Simulation summary

PET-MAD-S 1.6 (machine-learned potential) gives tellurium (Te) (P4/mmm) (remark: doubtful: it includes the strain energy of another functional's geometry) a ΔE (vs. P3121 phase) of 17.65 meV per atom.

r²SCAN+D3(BJ) gives elemental selenium (Se) (C2/m) (remark: doubtful: it includes the strain energy of another functional's geometry) a ΔE (vs. P3121 phase) of 173.3 meV per atom.

PET-MAD-S 1.6 (machine-learned potential) predicts that beryllium difluoride (BeF$_2$) (Fm$\bar{3}$m) has a ΔE (vs. P3121 phase) of 919.4 meV per atom.

non-SCC DFTB (tight binding) predicts that alpha-quartz silicon(IV) oxide has a ΔE (vs. P3121 phase) of 0.00 meV per atom.

PBE gives rutile (titanium(IV) oxide) a ΔE (vs. P3121 phase) of -5.12 meV per atom.